Calculated properties

According to r²SCAN+rVV10, Ag(001) on top of ZrO<sub>2</sub>(001) (tetragonal zirconia structure) has an equilibrium interface separation d<sub>eq</sub> of 2.15 Å. At the r²SCAN+rVV10 level, Pt(001) on top of ZrO<sub>2</sub>(100) (polar orthorhombic hafnia structure) shows an equilibrium interface separation d<sub>eq</sub> of 1.69 Å.